DFT results

hybrid DFT (HSE06) gives titanium monosulphide [P-6m2] (under +2.25% shear between [1-100] and [0001]) a lowest ω<sub>opt</sub>(Γ) (< 0 if imaginary) of 332.4 cm-1.

DFT (PBEsol) gives Zn₆SeSTe₄ [I222, #23] (-2.4% (010) biaxial strain, out-of-plane dimension fixed) a lowest ω<sub>opt</sub>(Γ) (< 0 if imaginary) of 36.98 cm-1.